AM05 predicts that the Zn_Ga⁰ defect in GaZnNO (Pmc21) (periodic cell with 32 atoms) (remark: doubtful: the moment doesn't fit the electron count, so bands are partly filled on this k-mesh) has a calculated maximum bandgap in the neighbourhood of the Fermi energy of 1.272 eV and a calculated energy gap between occupied and unoccupied states of 0.000 eV. DFT-PBEsol gives the Pd_Ti defect in cubic strontium titanate (Pm-3m) (site fraction 1/8) a substitution energy E_sub of 8.81 eV. DFT-PBEsol predicts that Nb4CrSi3 (I4/mcm) has a mean density of states in a window of roughly ±0.4 eV centred on E_F of 0.652 states/eV per atom. DFT-r2SCAN gives the (1 1 0) face of cadmium silicon phosphide (CdSiP2) (I-42d) (slab thickness = 10.0 Å) an EA of 4.39 eV. DFT-HSE06 predicts that the Nb_W defect (next to 8 V and 6 W) in W3V2Ta (P4/mmm) (site fraction 1/12) has a mean density of states in a window of roughly ±0.4 eV centred on E_F of 0.741 states/eV per atom. DFT (LDA) gives the (100) surface of Cu8Al3 (C2/m) (8.0 Å film) (remark: doubtful) a mean density of states in a window of roughly ±0.2 eV centred on E_F of 0.353 states/eV per atom. BLYP predicts that the V_Pd⁰ defect in PdNa2O3 (C2/m) (36-atom host supercell, chemical potentials taken from the elemental phases) (remark: doubtful: it includes the strain energy of another functional's geometry) has an E_form of 5.42 eV. PET-OMAD-S (machine-learned potential) predicts that the As_P defect (3-fold site) in Zn2Ag2Sr3P4 (P-3m1) (site fraction 1/12) has a substitution energy E_sub of 0.12 eV. DFT-PBEsol predicts that the V_Fe⁰ defect (site 5 of 6) in ZnFe14Ge (Cmmm) (periodic cell with 32 atoms) has a mean density of states in a window of roughly ±0.4 eV centred on E_F of 0.950 states/eV per atom, a spin polarisation in the vicinity of the Fermi level of -2.12 %, a net spin magnetisation per cell of 59.02 μB and a maximum local spin moment of 2.467 μB. WC predicts that Lu2SbPO8 (P-42m) (remark: doubtful: the cell and its end members may not have kept one structure) has a ΔE_mix vs. P4/nbm LuPO4 and P4/nbm LuSbO4 of 50.83 meV/atom. r2SCAN+D3(BJ) predicts that the Ta_W defect (site 2 of 2) in MoTiW2Se8 (Cm) (site fraction 1/4) has a mean density of states in a window of roughly ±0.4 eV centred on E_F of 0.424 states/eV per atom. DFT-HSE06 gives Al7Cu2Y2La (C2/m) a mean density of states in a window of roughly ±0.4 eV centred on E_F of 0.328 states/eV per atom. DFT-PBEsol predicts that As substituting for Nb in WC-type NbN (P-6m2) (1 in 18) has a substitution energy E_sub of 4.78 eV. MACE-MPA-0 (machine-learned potential) gives CoVTa (Ima2) a G_VRH of 57.11 GPa, a VRH Young's modulus of 154.8 GPa, a highest Γ-point phonon frequency of the simulation cell of 234.1 cm^-1, a ΔE_mix vs. I4/mcm Ta2Co and I4/mcm V2Co of 4.844 meV/atom, a Poisson's ratio (Voigt–Reuss–Hill average) of 0.355 and a polycrystalline longitudinal sound velocity of 4.740 km s⁻¹. DFT-r2SCAN gives a neutral Ni vacancy (next to 10 Ni and 2 Sn) in Ni5Sn (R32) (24-atom cell) (remark: doubtful) a net spin magnetisation per cell of 7.095 μB. DFT-r2SCAN gives the (11-20) face of AlFeMnMoV (R3m) (slab thickness = 8.1 Å) a mean nearest-neighbour (NN) spacing of 2.365 Å, a vertical distance between the film's topmost and bottommost nuclei of 6.483 Å and a shortest nearest-neighbor distance of 2.280 Å. TM predicts that Nb2Ta3C2N3 (P3m1) has a mean density of states in a window of roughly ±0.4 eV centred on E_F of 0.456 states/eV per atom. optB88-vdW predicts that Ga2Mg4Sr (Cmmm) has a mean density of states in a window of roughly ±0.4 eV centred on E_F of 0.405 states/eV per atom. DFT-HSE06 gives a (110) thin film of platinum silicide (PtSi) (approximately 8 Å thick, with Ge on the outermost Si sites) a calculated bandgap energy of 0.00 eV. r2SCANh predicts that HgBa2Sb2 (Cmc21) has a calculated maximum bandgap in the neighbourhood of the Fermi energy of 0.676 eV and a calculated energy gap between occupied and unoccupied states of 0.676 eV. DFT-HSE06 gives a neutral S vacancy in Pd3NiS4 (P42/m) (32-atom cell) a calculated maximum bandgap in the neighbourhood of the Fermi energy of 0.450 eV and a calculated energy gap between occupied and unoccupied states of 0.450 eV. optB88-vdW gives Sn3PtSr3 (P-1) a mean density of states in a window of roughly ±0.4 eV centred on E_F of 0.452 states/eV per atom. OFR2 gives Ti2WZr2C5 (R3m) a mean density of states in a window of roughly ±0.4 eV centred on E_F of 0.256 states/eV per atom. r2SCAN+D3(BJ) gives Nb3Te2Se4 (P1) a theoretical density of 6.569 g/cm3, a mean nearest-neighbour (NN) spacing of 2.639 Å, a cell length a of 6.096 Å, a b-axis lattice constant of 6.106 Å, a unit-cell parameter c of 6.912 Å and a Se–neighbour distance averaged over the 3 closest atoms of 2.598 Å. SevenNet-0 (machine-learned potential) gives NiCaSb2 (P4/nmm) an average volume per atom of 23.4 Å³ per atom. DFT-r2SCAN predicts that the Se_Te defect in AuPt2Te3 (P-3m1) (site fraction 1/18) has a mean density of states in a window of roughly ±0.4 eV centred on E_F of 0.366 states/eV per atom. DFT-r2SCAN gives Ni3Mg (P-4m2) a mean density of states in a window of roughly ±0.4 eV centred on E_F of 1.085 states/eV per atom. DFT-HSE06 gives the (100) surface of Ta6CrRu (I4/mmm) (4.5 Å film) a mean density of states in a window of roughly ±0.2 eV centred on E_F of 0.880 states/eV per atom. rVV10 predicts that a sheet of Y2O2BrI (P4mm) (2 layers) has a harmonic mean of the directional hole effective masses of 0.503 m_e. DFT-HSE06 gives the (11-20) face of AgPdLa2Ge2 (P-6m2) (slab thickness = 8.8 Å) a mean density of states in a window of roughly ±0.2 eV centred on E_F of 0.636 states/eV per atom. r2SCAN+SOC gives the (1 0 0) face of GaCuPt2Sr (I-4m2) (slab thickness = 8.3 Å) a WF of 3.63 eV. DFT-PBEsol predicts that the (1 1 0) face of AlCu2Ag (P4mm) (slab thickness = 4.3 Å) has a WF of 4.67 eV.